First-principles data

Q: What does AM05 give for CdHgV2O6 (P1) (P1 order with 50% unlike pairs) (remark: doubtful: it includes the strain energy of another functional's geometry)?
A: The E − E(P1 order, 100% unlike pairs) is 21.29 meV/atom.

Q: What does DFT (r2SCAN) give for MgGaAlSe2TeS (P1) (P1 order with 67% unlike pairs)?
A: The E − E(P1 order, 100% unlike pairs) is 1.567 meV/atom.